Task: estimate the HSE result for tellurium substituting for selenium (Te$_{\mathrm{Se}}$) (site 2 of 2) in Cd$_{5}$Zn$_{5}$S$_{8}$Se$_{2}$ (space group Cm) (1/4 substitution).
Answer: theoretical maximum gap around the Fermi energy 1.828 eV and theoretical gap between the highest occupied and lowest unoccupied levels 1.828 eV

Q: What does LAK give for Ca$_{2}$MgS$_{3}$ (space group P$\bar{3}$m1)?
A: The theoretical maximum gap around the Fermi energy is 3.286 eV and the theoretical gap between the highest occupied and lowest unoccupied levels is 3.286 eV.

Task: estimate the r²SCAN result for SrSnO$_{3}$ (space group C222$_{1}$).
Answer: theoretical maximum gap around the Fermi energy 2.821 eV and theoretical gap between the highest occupied and lowest unoccupied levels 2.821 eV
As measured, SrSnO3 (Pnma) has a band gap of 4.0 eV (approximate value).

Q: What does r²SCAN give for arsenic substituting for selenium (As$_{\mathrm{Se}}$) in a sheet of GaSe (1/18 substitution)?
A: The theoretical maximum gap around the Fermi energy is 1.619 eV and the theoretical gap between the highest occupied and lowest unoccupied levels is 0.367 eV.

Q: What does HSE give for a neutral titanium-site vacancy (V$_{\mathrm{Ti}}$) in PbTi$_{2}$O$_{5}$ (space group Pmmn) (simulation box of 32 atoms)?
A: The theoretical maximum gap around the Fermi energy is 1.624 eV and the theoretical gap between the highest occupied and lowest unoccupied levels is 1.624 eV.

Task: estimate the HSE result for a neutral scandium interstitial (Sc$_{\mathrm{i}}$) in BaScCuTe$_{3}$ (space group Cmcm) (simulation box of 36 atoms) (remark: doubtful: the moment doesn't fit the electron count, so bands are partly filled on this k-mesh).
Answer: theoretical maximum gap around the Fermi energy 0.276 eV, theoretical gap between the highest occupied and lowest unoccupied levels 0.000 eV, total magnetic moment per cell 2 Bohr magnetons and highest spin magnetic moment among all atomic sites 0.621 Bohr magnetons

Q: What does HSE give for tellurium substituting for indium (Te$_{\mathrm{In}}$) in InP (1/16 substitution)?
A: The theoretical maximum gap around the Fermi energy is 0.995 eV and the theoretical gap between the highest occupied and lowest unoccupied levels is 0.000 eV.
As measured, undoped InP (zincblende, F-43m) has a band gap of 1.34 eV (300 K, direct).

Q: What does HSE03 give for a neutral arsenic-site vacancy (V$_{\mathrm{As}}$) (site 4 of 6) in Al$_{7}$PAs$_{6}$ (space group R3m) (simulation box of 42 atoms) (remark: doubtful)?
A: The theoretical maximum gap around the Fermi energy is 0.885 eV.

Task: estimate the GGA-PBEsol result for iron substituting for cobalt (Fe$_{\mathrm{Co}}$) (site 2 of 2) in Co$_{3}$Se$_{4}$O$_{10}$Cl$_{2}$ (space group C2/m) (1/6 substitution) (remark: doubtful).
Answer: theoretical maximum gap around the Fermi energy 0.596 eV

Q: What does DSH give for Co substituting for Ge in HfGeO4 (space group I41/a) (1 in 8) (remark: doubtful: the run may have ended in a false, metastable or unconverged electronic or spin state)?
A: The theoretical maximum gap around the Fermi energy is 3.651 eV, the theoretical gap between the highest occupied and lowest unoccupied levels is 1.443 eV, the total magnetic moment per cell is 3 Bohr magnetons and the highest spin magnetic moment among all atomic sites is 3.233 Bohr magnetons.

Task: estimate the DD-r²SCANH result for Sr$_{6}$HfO$_{8}$ (space group Fm$\bar{3}$m).
Answer: theoretical maximum gap around the Fermi energy 6.626 eV and theoretical gap between the highest occupied and lowest unoccupied levels 6.626 eV

Task: estimate the HSE result for antimony substituting for lead (Sb$_{\mathrm{Pb}}$) in PbTiO$_{3}$ (space group P2$_{1}$/m) (1/6 substitution).
Answer: theoretical maximum gap around the Fermi energy 2.605 eV, theoretical gap between the highest occupied and lowest unoccupied levels 1.313 eV, total magnetic moment per cell 1 Bohr magnetons and highest spin magnetic moment among all atomic sites 0.688 Bohr magnetons